amorphous phase of InGaZnO₄ (270 K/ps quench), O atom (neighbours Ga at 1.92 Å (which has 4 O), Zn at 2.03 Å (4 O), Zn at 2.07 Å (3 O), In at 2.12 Å (5 O); 2.48 Å from the defect) at an O vacancy (charge 0; the missing O was bonded to 2 In and 1 Zn; nearest metals Zn at 1.7 Å, In at 1.9 Å, In at 2.4 Å, Zn at 2.9 Å and Zn at 3.1 Å), 1 eV broadening, energies calibrated against the measured ZnO peak / LAK with a full core hole on r²SCAN geometries (remark: not checked against measurements; a learned potential made the glass) / O K-edge peak absorption cross section (single peak) 1.07 Mb